Calculated properties

HSE06-D3(BJ)//r2SCAN+rVV10 gives the etch step (*O)SiF3 + HF(g) + H2O(g) → *OH + H2O(g) + SiF4(g) (HF breaking the last Si-O back bond, with H2O as the proton's relay; once the site has reacted with 2 HF) on amorphous SiO$_{2}$ slab carrying 4.1 F atoms per nm² of surface (Si center with bond distances of 1.56, 1.57 and 1.57 Å to F and 1.60 Å to O before reaction, 1.60 Å bond cleaved, 1.45 nm² simulation cell) (remark: not checked against measurements; one patch of a glass that a learned potential made; one site of one small amorphous model; the surface is metastable, as it has a lower form) a ΔE$_{ads}$ of the co-adsorbed reactant pair (negative if favorable) of -1.09 eV, an energy of reaction for infinitely separated reactants and products of 0.04 eV, a reaction energy from separated reactants to adsorbed products of -0.80 eV and a ΔE for desorbing both volatile reaction products of 0.85 eV. HSE06-D3(BJ)//r2SCAN+rVV10 gives the etch step (*Si)2(*SiH)Si(NH2) + HF(g) + H2O(g) → (*Si)2SiF(NH2) + *SiH2 + H2O(g) (HF breaking the Si-Si dimer bond, with H2O as the proton's relay) on Si(100)-(2×1), with one NH2 and one H on each dimer, and every NH2 on the same side of the row (1.18 nm² cell) (remark: not checked against measurements) a ΔE$_{ads}$ of the co-adsorbed reactant pair (negative if favorable) of -1.33 eV. ωB97M-V//r2SCAN+rVV10 with a CCSD(T) cluster correction gives the etch step (*N)2(*NH)Si(NH2) + HF(g) + H2O(g) → (*N)(*NH)SiF(NH2) + *NH + H2O(g) (HF breaking the Si-N back bond (to *N), with H2O as the proton's relay) on NH$_{2}$/NH-terminated β-Si$_{3}$N$_{4}$(0001) (6.0 and 6.0 nm⁻², respectively) (in-plane supercell area: 1.50 nm2) (remark: not checked against measurements) a pre-reaction coadsorption energy of both molecules, negative when bound of -1.28 eV, a reaction energy at infinite separation of both reactants and products of 0.71 eV and a reaction energy from the separated reactants to the adsorbed products, before desorption of 0.20 eV.